{"compound": "Er4 Ni3 Si1", "space_group": "Pmm2, #25", "method": "r2SCAN", "incompressibility [GPa]": 87}
{"compound": "Nb2 Ta2 Ti1", "space_group": "R-3m, #166", "method": "r2SCAN", "net magnetic moment μ [Bohr magnetons per atom]": 0.00}